tetragonal (P4mm) PbTiO$_3$(001) sandwiched between SrO-terminated SrRuO$_3$(001) electrodes under short-circuit conditions (17 cation planes thick, ending in TiO2, cubic perovskite SrRuO3 strained to fit the film, abrupt single-domain model, with Sn in place of all the outermost cations at its top interface, polarized toward the top interface) was studied in r2SCAN+rVV10 (remark: not checked against measurements), where its out-of-plane strain at the film centre with respect to bulk constrained to the same in-plane lattice equals -4.5 % and its mean out-of-plane polar shift between the cation and anion sublattices in the bulk equals 0.41 Å.
a shorted capacitor of tetragonal (P4mm) PbTiO3 (001) between Pt(001) electrodes (17 cation planes thick, ending in PbO, fcc Pt strained to fit the film, abrupt single-domain model, with Sr in place of all the outermost cations at its top interface, polarized toward the top interface) was studied in r2SCAN+rVV10 (remark: not checked against measurements), where its out-of-plane strain at the film centre with respect to bulk constrained to the same in-plane lattice equals -2.7 % and its mean out-of-plane polar shift between the cation and anion sublattices in the bulk equals 0.41 Å.
a short-circuited capacitor of tetragonal P4mm KNbO$_3$(001) with TiC(001) electrodes (17 cation planes thick, ending in KO, rock-salt TiC strained to fit the film, abrupt single-domain model) was studied in r2SCAN+rVV10 (remark: not checked against measurements; the electrode is strained by up to 8.1%), where its out-of-plane strain at the film centre with respect to bulk constrained to the same in-plane lattice equals -1.3 %.